First-principles data

Calculations on the (110) surface plane of cubic TiRhAs (F-43m) (slab thickness = 6.2 Å) with SevenNet-0 (machine-learned potential) yield a γ_surf of 1.1 J/m2.
Calculations on the (010) surface of Mg3Ag2Ga9 (C2/m) (9.6 Å film) with MACE-MPA-0 (machine-learned potential) yield a γ_surf of 0.6 J/m2.
With GGA-PBEsol, we obtain for the (100) surface plane of orthorhombic Nb3AsP2 (Fdd2) (slab thickness = 3.6 Å) a γ_surf of 2.2 J/m2.
Calculations on the (010) surface plane of orthorhombic SrMg5Pd2 (Immm) (slab thickness = 12.2 Å) with GGA-PBEsol yield a γ_surf of 0.8 J/m2.